{"formula": "Si: silicon with 3 Si added, structure ebdbef", "xc": "PBEsol", "energy relative to the initial configuration [eV]": -0.57}